MgLu2SiO6 (I4/m)
functional: r²SCAN
remark: without LO-TO splitting
top optical phonon: 831 cm⁻¹

TaIr (Pnma, no. 62)
functional: PBEsol
remark: without LO-TO splitting
top optical phonon: 193 cm⁻¹